| Crystal | Symmetry | Case | Theory | Remark | Result |
|---|---|---|---|---|---|
| B3 Ca5 F1 O9 | Cm | +6.75% shear, axes [100] and [010] | LAK | - | median energy of the optical transitions 11.22 eV |
| C1 N4 Nb1 V4 | R3m | - | BEEF-vdW | doubtful: it includes the strain energy of another functional's geometry | formation energy -0.81 eV/atom |
| Cd6 S5 Te1 | R3 | +1% uniaxial deformation along [1-100], cell otherwise fixed | r²SCANh | - | theoretical band gap 1.90 eV |
| copper gallium telluride (Cu3GaTe4) | I-42m | cell parameters taken from Ag3GaTe4 | DFT-PBEsol | - | elastic constant C33 40.26 GPa; elastic constant C44 20.65 GPa; Poisson's ratio (Hill average) 0.247; longitudinal speed of sound in a polycrystal 2.925 km/s; transverse speed of sound in a polycrystal 1.696 km/s; elastic Debye temperature 180.8 K |
| M-fergusonite LuNbO4 | - | - | DFT-PBEsol | - | onset of strong absorption (10 per μm) 4.085 eV; reflectance at 589 nm 16.67 %; refractive index at 589 nm 2.380; extinction coefficient at 589 nm 0.000; refractive index at 193 nm 2.535 |
| Fe5CoPd2Ni2 intermetallic | P4/mmm | biaxial ε∥ = +1%, (001) plane | PBEsol+DMFT | - | largest lasting moment of a d shell in the paramagnet 2.630 μB; largest instantaneous moment of a d shell 2.813 μB |
| Bi1 Fe1 O6 Sr1 Ti1 | R3 | - | DFT-PBEsol | not the ground state | elastic constant C44 45.34 GPa; largest spin moment on one atom 3.812 μB; Poisson's ratio (Hill average) 0.308; longitudinal speed of sound in a polycrystal 5.365 km/s; transverse speed of sound in a polycrystal 2.827 km/s; elastic Debye temperature 409.3 K |
| Ta7Pt6 intermetallic | R-3m | uniaxial strain ∥ [11-20]: -0.5% | DFT-PBEsol | - | density of states within about 0.4 eV of the Fermi level 0.700 states/eV per atom; energy relative to the unstrained cell 0.556 meV/atom; uniaxial stress, positive in tension -2.166 GPa |
| Pb4 S1 Se2 Te1 | R3m | - | r²SCAN-L | - | volume 30.2 Å³/atom |
| CaTiIrAl | P4/nmm | -1.5% biaxial strain in the (110) plane | LAK | - | energy relative to the unstrained cell 5.335 meV/atom; mean in-plane stress, positive in tension -3.001 GPa |
| Al1 As2 B7 Sb6 | Pm | - | hybrid DFT (HSE06) | - | theoretical smallest direct gap 0.523 eV |
| zirconium iridium antimonide (Zr6IrSb2) | P-62m | - | DFT (r2SCAN) | - | volume 21.9 Å³/atom |
| Ni12AlAgCu2 intermetallic | P-1 | (010) biaxial strain, ε∥ = +3%, ε⊥ = 0 | hybrid DFT (HSE06) | - | theoretical band gap 0.00 eV |
| Hf2FeCo6 intermetallic | C2/m | - | PET-OMat-S (machine-learned potential) | - | volume 12.8 Å³/atom |
| C10H6Ga2F4N4 | C2/m | uniaxial strain ∥ [001]: -1.5% | rVV10 | - | energy relative to the unstrained cell 0.040 meV/atom; uniaxial stress, positive in tension -0.079 GPa |
| Cr7S8 | C2/m | - | MACE-MPA-0 (machine-learned potential) | not the ground state | bulk modulus 40 GPa |